{"compound": "Sr8BiSb3O2", "space_group": "Amm2", "method": "M06-SX", "remark": "doubtful: it includes the strain energy of another functional's geometry", "mixing energy relative to Sr₄Bi₂O and Sr₄Sb₂O in the I4/mmm structure [meV per atom]": 0.914}